Within r2SCAN, Ca1 La1 N1 O1 (space group P4/mmm, #123) is found to have a modulus of rigidity of 72.2 GPa, an E of 181 GPa, a ν of 0.25, a density of 5.22 g/cc, a bulk modulus (K) of 121 GPa and a universal elastic anisotropy index of 0.03.
Ir1 Pt2 Rh1 (space group P4mm, #99) was studied in r2SCAN, where its modulus of rigidity equals 122 GPa, its E equals 321 GPa, its ν equals 0.32, its density equals 19.4 g/cc, its bulk modulus (K) equals 296 GPa and its universal elastic anisotropy index equals 0.09.